Computed values

FeNi2Ga [P4/mmm] was studied in GGA-PBEsol, where its magnetization M equals 0.76 μ_B/atom. When FeNi2Ga (orthorhombic martensite) is measured, the saturation moment per atom is 0.792 μB (5 K). CS2 [Pbcn] (pressurized to 1.5 GPa) was studied in HSE06+D3, where its computed E_gap equals 3.47 eV. Hg3Zn3S2Se4 [P3m1] was studied in GGA-PBEsol, where its computed E_gap equals 0.00 eV. Within GGA-PBEsol, CaZnO2 [Pmmn] (+2.4% biaxial strain in the (001) plane) is found to have an average volume per atom of 12.0 Å³/atom. Within SevenNet-l3i5 (machine-learned potential), In7As4Sb3 [R3] is found to have an incompressibility of 42 GPa. YRu4Si6 [I-42m] (uniaxially strained by -4.5% along [110], zero transverse strain) was studied in GGA-PBEsol, where its density of states N(E) averaged over approximately E_F ± 0.4 eV equals 0.325 states/eV per atom, its energy difference ΔE with respect to the unstrained lattice equals 31.27 meV per atom and its σ (uniaxial, tension positive) equals -14.69 GPa. Within SevenNet-0 (machine-learned potential), FeB2 [P6/mmm] is found to have a G_Hill of 13.05 GPa, a modulus of elasticity (Hill average) of 38.45 GPa, a second-order elastic constant C11 of 347.1 GPa, a second-order elastic constant C12 of 344.7 GPa, a second-order elastic constant C13 of 197.9 GPa and a second-order elastic constant C33 of 229.1 GPa. CdHg4Se3STe [C2221] (-1% equibiaxial strain in (010)) was studied in Stillinger-Weber (force field), where its average volume per atom equals 28.2 Å³/atom. Within PBEsol+SOC, Bi2CN2O2 [P-3m1] is found to have a hole eff. mass (directional harmonic avg.) of 0.978 m_0. Within r²SCAN, BaGeAs2O8 [C2/m] (-1.6% biaxial strain in the (001) plane) is found to have a median optical transition energy of 10.91 eV, an energy difference ΔE with respect to the unstrained lattice of 5.022 meV per atom and a ⟨σ_∥⟩ (tension positive) of -3.283 GPa. TaNbC2 [P-6m2] (pressurized to 5 GPa) was studied in HSE, where its computed E_gap equals 0.00 eV. Within r²SCAN, CdHg3S3Se [Amm2] (remark: doubtful: the gap is so narrow that the bands may be crossed or inverted) is found to have a computed minimum direct band gap of 0.070 eV. Within PET-OMat-S (machine-learned potential), PdCu3Au3In5 [P3m1] is found to have an average volume per atom of 20.4 Å³/atom. Within GGA-PBEsol, Ni7Sn [P-6m2] is found to have a unit cell dimension a of 5.071 angstrom, a unit cell dimension c of 4.114 angstrom, a crystal density of 9.601 g/cm³ and an average nearest-neighbor distance of 2.473 angstrom. TaTiW2Co8 [P3m1] was studied in GGA-PBEsol, where its lowest Γ-point phonon frequency excluding acoustic modes (imaginary reported as negative) equals 24.81 1/cm. HZn2PSe5 [P-1] was studied in SevenNet-0 (machine-learned potential) (remark: doubtful: it relaxed to a cell whose proportions differ from the given one's by over 8%; without LO-TO splitting), where its top zone-centre optical mode equals 2050 1/cm.